DFT results

otherwise Cl-covered Si(001)-2×1, reaction Ge2H6(g) → GeH3* + GeH3* (dissociative adsorption) at the two atoms of one dimer (bare Si and bare Si), 2.36 nm² cell by rev-vdW-DF2//r2SCAN+rVV10 (remark: not checked against measurements) => adsorption energy before reaction (negative if bound) -0.78 eV, reaction energy ΔE, separated reactants → product -2.44 eV
amorphous SiO$_2$ with a surface OH concentration of 4.1 per nm², reaction OH* + EtSH → SEt* + H2O (surface group's replacement), cell cross-section 1.45 nm² parallel to the surface by rev-vdW-DF2//r2SCAN+rVV10 (remark: not checked against measurements; one patch of a glass that a learned potential made) => adsorption energy before reaction (negative if bound) -0.76 eV, net reaction energy including product desorption, from separated reactants to separated products 0.63 eV, energy change from the separated reactants to the separated products, at the energetically preferred site found 0.32 eV, energy change from separated reactants to products still adsorbed on the surface 0.23 eV, desorption energy of the gaseous product 0.40 eV